Computed values

DFT (LDA) run on Ni5CuSb2 in I4/mmm finished: DOS within ~0.2 eV of EF = 0.925 states/eV per atom